Computed values

With vdW-DF2, we obtain for Mg₂N₄SiSn (space group I4̄2m) (+1% uniaxial strain along [001], other dimensions held) an onset of strong absorption (10 per μm) of 3.433 eV, a reflectance at 589 nm of 18.75 %, a refractive index at 589 nm of 2.525, an extinction coefficient at 589 nm of 0.073, a refractive index at 193 nm of 2.362 and an extinction coefficient at 193 nm of 0.962. Calculations on GeLiNaO₆Te (space group R3) (on the lattice of NaLiTiTeO6) with HSE06 yield an onset of strong absorption (10 per μm) of 5.669 eV, a reflectance at 589 nm of 7.106 %, a refractive index at 589 nm of 1.727, an extinction coefficient at 589 nm of 0.000, a refractive index at 193 nm of 2.005 and an extinction coefficient at 193 nm of 0.397.